r2SCAN run on monoclinic Lu3NbO7 [Cm] finished: magnetic moment = 0.00 Bohr magnetons per atom
r2SCAN run on Zr5ZnSn3 [Pnma] finished: magnetic moment = 0.00 Bohr magnetons per atom
r2SCAN run on tetragonal TaW6Pt [P4/nmm] finished: magnetic moment = 0.00 Bohr magnetons per atom
r2SCAN run on orthorhombic YbPtInGa [Cmc2_1] finished: magnetic moment = 0.00 Bohr magnetons per atom
r²SCAN+rVV10 run on orthorhombic Ac2GaN3 [Pnma] finished: magnetic moment = 0.00 Bohr magnetons per atom
HSE06 run on orthorhombic In2O3 [Pbcn] finished: magnetic moment = 0.00 Bohr magnetons per atom
r2SCAN run on Hf3Si [P42/n] finished: magnetic moment = 0.00 Bohr magnetons per atom
HSE06 run on monoclinic RbTlTi2O5 [P2_1/c] finished: magnetic moment = 0.00 Bohr magnetons per atom
r²SCAN+U run on triclinic K2BaV2(PO4)4 [P-1] (remark: the magnetic order is undecided) finished: magnetic moment = 0.08 Bohr magnetons per atom
r2SCAN run on FeNi3Pd2 [C2/m] finished: magnetic moment = 1.00 Bohr magnetons per atom
r2SCAN run on TiMoGa2Ge2 [F222] finished: magnetic moment = 0.00 Bohr magnetons per atom
r²SCAN+rVV10 run on CaAg2SiSe4 [I222] finished: magnetic moment = 0.00 Bohr magnetons per atom